* La3Lu2S3Se3Y (#8): r2SCAN meta-GGA DOS near EF (about ±0.4 eV) 0.431 states/eV per atom
* Cu2GaNi3 (#10): DFT (PBEsol) DOS near EF (about ±0.4 eV) 0.718 states/eV per atom
* Pt2ScZn (#69): HISS DOS near EF (about ±0.4 eV) 0.232 states/eV per atom
* Al3Sc2Zn (#194): r2SCAN+D3(BJ)-ATM+SOC DOS near EF (about ±0.4 eV) 0.640 states/eV per atom
* MnPt (#123), (110) biaxial strain, ε∥ = +2.25%, ε⊥ = 0: r2SCAN meta-GGA DOS near EF (about ±0.4 eV) 0.347 states/eV per atom, highest Gamma-point phonon wavenumber of the calculated cell 208.4 cm⁻¹, largest on-site spin moment 4.192 Bohr magnetons, strain energy Es 17.15 meV atom⁻¹, mean in-plane stress σ∥ (positive = tensile) 7.771 GPa; vs observed: unstrained MnPt (P4/mmm): ordered moment 4.3 μB (for Mn, atomically ordered)
* Zr3WO8 (P1): TASK DOS near EF (about ±0.4 eV) 0.337 states/eV per atom
* Ru3Sc2Sn (#12): HSE06 hybrid DFT DOS near EF (about ±0.4 eV) 0.461 states/eV per atom
* CuTa3W2 (#123): SOGGA11 DOS near EF (about ±0.4 eV) 0.875 states/eV per atom
* MoP (P-6m2): r2SCAN meta-GGA DOS near EF (about ±0.4 eV) 0.389 states/eV per atom
* AsIn4NP2 (#25): DFT (PBEsol) DOS near EF (about ±0.4 eV) 0.048 states/eV per atom, Hill-averaged shear modulus GH 32.05 GPa, polycrystalline Young's modulus (Hill) 83.83 GPa, isotropic Poisson ratio (VRH) 0.308, hardness (Vickers, empirical estimate) 4.840 GPa, longitudinal wave velocity of the polycrystalline aggregate 4.586 km s⁻¹
* CaMg2Zn3 (#123): r2SCAN meta-GGA DOS near EF (about ±0.4 eV) 0.359 states/eV per atom
* CdGe2Se6Sn3 (#12): HSE06 hybrid DFT DOS near EF (about ±0.4 eV) 0.076 states/eV per atom
* AlAu4 (#87): HSE06 hybrid DFT DOS near EF (about ±0.4 eV) 0.248 states/eV per atom
* In5N2P2Sb (#8): BLYP DOS near EF (about ±0.4 eV) 0.117 states/eV per atom
* CoPt2 (#12): r2SCAN meta-GGA DOS near EF (about ±0.4 eV) 0.815 states/eV per atom, spin polarization near EF -37.99 %, largest on-site spin moment 2.191 Bohr magnetons
* BaMg2Si2Sr (#99): r2SCAN-L DOS near EF (about ±0.4 eV) 0.117 states/eV per atom
* CMoV (#122), lattice fixed to that of TiVC: DFT (PBEsol) DOS near EF (about ±0.4 eV) 0.727 states/eV per atom
* Hf3Si2V (#65): MS0 (remark: doubtful: the average over energy may be far from the value at the Fermi level itself, and can even change the other way) DOS near EF (about ±0.4 eV) 0.626 states/eV per atom
* CdGe2 (#166): HSEsol+SOC DOS near EF (about ±0.4 eV) 0.255 states/eV per atom
* vanadium(II) selenide (VSe) (#62): AM05 DOS near EF (about ±0.4 eV) 0.900 states/eV per atom
* Al2Co (#123): SG4 DOS near EF (about ±0.4 eV) 0.454 states/eV per atom, Hill-averaged shear modulus GH 79.61 GPa, polycrystalline Young's modulus (Hill) 199.0 GPa, highest Gamma-point phonon wavenumber of the calculated cell 421.9 cm⁻¹, isotropic Poisson ratio (VRH) 0.250, longitudinal wave velocity of the polycrystalline aggregate 7.455 km s⁻¹
* Cd5AuAg2 (Immm): HSE12s DOS near EF (about ±0.4 eV) 0.234 states/eV per atom
* PdPt2TeS4Se (P1): rVV10 DOS near EF (about ±0.4 eV) 0.333 states/eV per atom, Hill-averaged shear modulus GH 30.94 GPa, polycrystalline Young's modulus (Hill) 78.05 GPa, highest Gamma-point phonon wavenumber of the calculated cell 299.2 cm⁻¹, mixing energy relative to Pt3TeS4Se and Pd3TeS4Se in the R3 structure 3.198 meV atom⁻¹, isotropic Poisson ratio (VRH) 0.261
* FeGe3Mn2 (#65): N12 DOS near EF (about ±0.4 eV) 0.587 states/eV per atom, spin polarization near EF -19.63 %, largest on-site spin moment 1.937 Bohr magnetons